Compound  Space group  Case  Method  Result
GePb3C3Sn  Pm, monoclinic  +2% biaxial strain parallel to (100)  DFT (PBEsol)  a-axis length 6.756 angstrom; b 3.844 angstrom; cell parameter along the c axis 6.980 angstrom; D_calc 8.280 g/cm³; average nearest-neighbor distance ⟨d_NN⟩ 2.321 angstrom; shortest Pb nearest-neighbour distance 2.265 angstrom
Mg2CrIr5C2  P4/mbm  -  DFT (PBE)  a-axis length 9.513 angstrom; cell parameter along the c axis 2.897 angstrom